| Crystal | Symmetry | Functional | Remark | Energy relative to the composition-weighted average of Co₄CuAl₅ and Co₄IrAl₅ in their R3̄m forms [meV/atom] |
|---|---|---|---|---|
| Al₁₀IrCuCo₈ | P2/m, #10 | MS1 | doubtful: it includes the strain energy of another functional's geometry | -4.969 |